DFT results

* S6 Sn2 Te1 in P-31m, #162, point defect N_S, sublattice concentration 1/18: r²SCAN+D3(BJ) unit-cell parameter a 6.359 Å, c lattice constant 5.910 Å, ⟨d_NN⟩ (dopant site, 3-fold coordination) 2.109 Å, volume change per atom -2.961 %
* MgCdHg2Se4 in P-1: DFT-PBEsol hole eff. mass (directional harmonic avg.) 0.608 m0, mixing enthalpy with respect to C2/c MgHgSe2 and C2/c CdHgSe2 3.031 meV/atom
* hafnium cobalt nickel silicide (Hf3Co2Ni4Si6) in C2/m, #12, point defect Pt_Ni (site 1 of 2), sublattice concentration 1/12: DFT-PBEsol electronic density of states near the Fermi level (within about 0.4 eV) 0.612 states/eV per atom, electron spin polarization in an energy window around E_F -3.13 %, total spin moment per cell 3.524 μ_B, highest spin moment of any atom 0.392 μ_B
* Pb2Cd6Se5Te3 in P1, neutral Se-on-Pb antisite (next to 4 Se and 1 Te), 32-atom cell, from the pure elements: DFT-PBEsol defect formation enthalpy ΔH_f 1.30 eV
* intermetallic Nb3W(0001) surface in R-3m, #166, 3.7 Å thick: DFT-r2SCAN E_surf 2.80 J/m2
* intermetallic CaCu2Al2 in P4/nmm, #129: PET-OMAD-S (machine-learned potential) bulk modulus K 72 GPa
* barium calcium iron oxide (Ba2CaFeO6) in Fm-3m, #225, point defect V_Ba^{×}, supercell size: 30 atoms, reference: pure elements: DFT-r2SCAN (remark: doubtful) defect formation enthalpy ΔH_f 9.08 eV
* intermetallic VPtGa(110) surface in I4mm, #107, 9.8 Å thick: r²SCAN+SOC calculated VBM–CBM gap 0.00 eV
* Bi1 C1 Y3 in P4/mbm, #127: PET-OMAD-S (machine-learned potential) (remark: doubtful) bulk modulus K 77 GPa
* cesium rubidium iridium oxide (CsRb2IrO4) in I-4m2, #119, point defect F_O, sublattice concentration 1/16: DFT (LDA) (remark: doubtful: it includes the strain energy of another functional's geometry) substitution energy E_sub -1.79 eV
* Y3AsP2O12 in C222: DFT-r2SCAN CBM effective mass 0.69 m0
* As1 Cd4 Mg4 S2 Te5 in P2, #3, intermediate defect pair: DFT-HSE06 calculated maximum bandgap in the neighbourhood of the Fermi energy 1.097 eV, calculated ε(lowest unoccupied) − ε(highest occupied) 0.569 eV, total spin moment per cell 1.999 μ_B, highest spin moment of any atom 0.325 μ_B
* S1 Sb4 Sc5(110) surface in I4/mmm, #139, 5.7 Å thick: SOGGA (remark: doubtful: it includes the strain energy of another functional's geometry) E_surf 0.64 J/m2
* intermetallic HfPdBi in P-62m, #189: DFT-r2SCAN D_calc 13.11 g/cm3, average nearest-neighbour interatomic distance 2.794 Å, unit-cell parameter a 7.166 Å, c lattice constant 4.219 Å, avg. distance from Bi to its 9 NNs 2.894 Å
* TiNbWAl in F-43m, neutral W-on-Nb antisite, 32-atom cell: DFT (LDA) electronic density of states near the Fermi level (within about 0.4 eV) 0.796 states/eV per atom
* intermetallic Pd6CuIn5 in C2/m, #12, point defect V_In^{×} (site 1 of 3), calculated in a cell of 24 atoms: DFT-r2SCAN mean radial shift ⟨Δr⟩ of the defect's first neighbours (negative if inward) 0.051 Å, largest displacement of a host atom 0.156 Å